DFT results

1. cubic Y2O3 [Ia-3], Bi substitutional on Y, charge -3, spin 1/2, on the Y site with 6 O at a mean 2.28 Å, about C1 symmetry, nucleus: O with 3 Y at 2.20 to 2.26 Å and 1 Bi at 2.36 Å, 2.36 Å from the atom with the most spin: r2SCAN on HSE06 geometries (remark: this charge is never the stable one; in a test radical the isotropic part was over 25% off the all-electron value) Fermi contact hyperfine coupling a_iso of ¹⁷O -19.6 MHz, ¹⁷O dipolar hyperfine coupling T (A∥ = a_iso + 2T) -8.11 MHz
2. HfZrO4 [Pc], Al on Hf's site next to F on O's site, polar orthorhombic phase, Hf and Zr in alternate (001) planes, charge +1, spin 1/2, on the O site with 2 Hf and 1 Zr at a mean 2.11 Å, about C1 symmetry, nucleus: O with 2 Hf at 2.01 to 2.20 Å and 1 Zr at 2.16 Å, 2.72 Å from the atom with the most spin: hybrid DFT (HSE06) (remark: a lower, rearranged state exists) Fermi contact hyperfine coupling a_iso of ¹⁷O -5.52 MHz, ¹⁷O dipolar hyperfine coupling T (A∥ = a_iso + 2T) -5.75 MHz, quadrupolar coupling constant χ of oxygen-17 1.72 MHz, EFG asymmetry parameter η 0.50, spin-up minus spin-down electron count in the atom's Voronoi cell 0.030 electrons, spin-up minus spin-down s occupation in the atom's PAW sphere 0.001 electrons
3. MgO [Fm-3m], Ti on Mg's site next to a vacancy of Mg, charge -1, spin 1/2, about Cs symmetry, nucleus: O with 5 Mg at 2.10 to 2.13 Å and 1 Ti at 2.17 Å, 2.17 Å from the atom with the most spin: DD-PBE0 on HSE06 geometries Fermi contact hyperfine coupling a_iso of ¹⁷O 0.94 MHz, ¹⁷O dipolar hyperfine coupling T (A∥ = a_iso + 2T) -2.26 MHz, quadrupolar coupling constant χ of oxygen-17 -0.74 MHz, spin-up minus spin-down electron count in the atom's Voronoi cell 0.016 electrons
4. alpha-quartz GeO2 [P3121], complex formed by an Al substitutional on Ge and an Al substitutional on Ge, charge -1, spin 1/2, about C1 symmetry, nucleus: O with 1 Ge at 1.71 Å and 1 Al at 1.73 Å, 2.73 Å from the atom with the most spin: r2SCAN on HSE06 geometries (remark: in a test radical the isotropic part was over 25% off the all-electron value) Fermi contact hyperfine coupling a_iso of ¹⁷O -12.7 MHz, ¹⁷O dipolar hyperfine coupling T (A∥ = a_iso + 2T) -12.5 MHz
5. ferroelectric orthorhombic HfO2, complex formed by a H interstitial defect and a Ti substitutional on Hf, charge +2, spin 1/2, about C1 symmetry, nucleus: O with 3 Hf at 2.06 to 2.17 Å, 2.77 Å from the atom with the most spin: DD-PBE0 on HSE06 geometries (remark: the electron may be partly the host's own) Fermi contact hyperfine coupling a_iso of ¹⁷O -3.75 MHz, ¹⁷O dipolar hyperfine coupling T (A∥ = a_iso + 2T) -4.43 MHz, quadrupolar coupling constant χ of oxygen-17 1.07 MHz, spin-up minus spin-down electron count in the atom's Voronoi cell 0.024 electrons
6. monoclinic Ga2O3, Rh substitutional on Ga, charge +2, spin 1, on the Ga site with 6 O at a mean 2.00 Å, about Cs symmetry, nucleus: O with 1 Rh at 1.91 Å and 2 Ga at 1.91 Å, 1.91 Å from the atom with the most spin: DD-PBE0 on HSE06 geometries Fermi contact hyperfine coupling a_iso of ¹⁷O -11.1 MHz, ¹⁷O dipolar hyperfine coupling T (A∥ = a_iso + 2T) -13.1 MHz, spin-up minus spin-down electron count in the atom's Voronoi cell 0.189 electrons
7. α-Al2O3 [R-3c], Cr substitutional on Al, charge -1, spin 2, about C1 symmetry, nucleus: O with 3 Al at 1.80 to 1.91 Å and 1 Cr at 2.02 Å, 2.02 Å from the atom with the most spin: DD-PBE0 on HSE06 geometries Fermi contact hyperfine coupling a_iso of ¹⁷O -4.43 MHz, ¹⁷O dipolar hyperfine coupling T (A∥ = a_iso + 2T) -0.49 MHz, quadrupolar coupling constant χ of oxygen-17 2.22 MHz, spin-up minus spin-down electron count in the atom's Voronoi cell 0.060 electrons
8. alpha-quartz SiO2 [P3221], Ga on Si's site next to Ga on Si's site, charge -1, spin 1/2, about C1 symmetry, nucleus: O with 2 Ga at 1.90 to 1.92 Å, with the most spin: r2SCAN on HSE06 geometries (remark: in a test radical the isotropic part was over 25% off the all-electron value) Fermi contact hyperfine coupling a_iso of ¹⁷O -103 MHz, ¹⁷O dipolar hyperfine coupling T (A∥ = a_iso + 2T) -132 MHz
9. cassiterite (SnO2), Mn substitutional on Sn, charge 0, spin 3/2, about D2h symmetry, nucleus: O with 3 Sn at 2.05 to 2.07 Å, 3.8 Å from the atom with the most spin, mean of 4 alike: DD-PBE0 on HSE06 geometries Fermi contact hyperfine coupling a_iso of ¹⁷O -1.25 MHz, ¹⁷O dipolar hyperfine coupling T (A∥ = a_iso + 2T) -0.29 MHz, quadrupolar coupling constant χ of oxygen-17 6.56 MHz, spin-up minus spin-down electron count in the atom's Voronoi cell 0.004 electrons
10. hexagonal La2O3 [P-3m1], Hf on La's site next to a vacancy of O, charge 0, spin 1/2, on the O site with 4 La at a mean 2.39 Å, about Cs symmetry, nucleus: O with 1 Hf at 2.04 Å and 3 La at 2.38 to 2.47 Å, 2.45 Å from the atom with the most spin, mean of 2 alike: hybrid DFT (HSE06) (remark: this charge is never the stable one) Fermi contact hyperfine coupling a_iso of ¹⁷O -1.46 MHz, ¹⁷O dipolar hyperfine coupling T (A∥ = a_iso + 2T) -3.73 MHz, spin-up minus spin-down electron count in the atom's Voronoi cell 0.048 electrons, integrated p spin density inside the atomic PAW sphere 0.014 electrons
11. monoclinic ZrO2 [P21/c], Os substitutional on Zr, charge -3, spin 1/2, about C1 symmetry, nucleus: O with 1 Os at 1.97 Å and 2 Zr at 2.00 to 2.12 Å, 1.97 Å from the atom with the most spin: PBEsol on HSE06 geometries (remark: this charge is never the stable one) Fermi contact hyperfine coupling a_iso of ¹⁷O -0.87 MHz, ¹⁷O dipolar hyperfine coupling T (A∥ = a_iso + 2T) -11.5 MHz, quadrupolar coupling constant χ of oxygen-17 -2.18 MHz, spin-up minus spin-down electron count in the atom's Voronoi cell 0.086 electrons
12. hafnon (HfSiO4), complex formed by an Y substitutional on Hf and a N substitutional on O, charge 0, spin 1, about Cs symmetry, nucleus: O with 1 Si at 1.60 Å and 2 Hf at 2.12 to 2.27 Å, 2.7 Å from the atom with the most spin, mean of 2 alike: PBEsol on HSE06 geometries Fermi contact hyperfine coupling a_iso of ¹⁷O -1.00 MHz, ¹⁷O dipolar hyperfine coupling T (A∥ = a_iso + 2T) -3.84 MHz, spin-up minus spin-down electron count in the atom's Voronoi cell 0.046 electrons
13. rutile TiO2 [P42/mnm], Ir on Ti's site, charge +1, spin 1, about D2h symmetry, nucleus: O with 1 Ir at 1.91 Å and 2 Ti at 2.04 to 2.05 Å, 1.91 Å from the atom with the most spin, mean of 2 alike: PBEsol on HSE06 geometries Fermi contact hyperfine coupling a_iso of ¹⁷O -1.25 MHz, ¹⁷O dipolar hyperfine coupling T (A∥ = a_iso + 2T) -6.63 MHz, quadrupolar coupling constant χ of oxygen-17 -3.80 MHz, spin-up minus spin-down electron count in the atom's Voronoi cell 0.179 electrons
14. InGaZnO4 [P2/m], Tc substitutional on Ga, Ga and Zn ordered in rows, charge 0, spin 2, about Cs symmetry, nucleus: O with 2 Zn at 1.94 to 1.95 Å, 1 Ga at 2.02 Å and 1 Tc at 2.20 Å, 2.2 Å from the atom with the most spin: r2SCAN on HSE06 geometries (remark: in a test radical the isotropic part was over 25% off the all-electron value) Fermi contact hyperfine coupling a_iso of ¹⁷O -26.2 MHz, ¹⁷O dipolar hyperfine coupling T (A∥ = a_iso + 2T) -2.65 MHz
15. cubic In2O3, N interstitial defect, charge +2, spin 1/2, about C1 symmetry, nucleus: O with 1 N at 1.34 Å and 2 In at 2.27 to 2.32 Å, 1.34 Å from the atom with the most spin: hybrid DFT (HSE06) Fermi contact hyperfine coupling a_iso of ¹⁷O -17.7 MHz, ¹⁷O dipolar hyperfine coupling T (A∥ = a_iso + 2T) -28.2 MHz, quadrupolar coupling constant χ of oxygen-17 -11.4 MHz, EFG asymmetry parameter η 0.22, spin-up minus spin-down electron count in the atom's Voronoi cell 0.154 electrons, spin-up minus spin-down s occupation in the atom's PAW sphere 0.003 electrons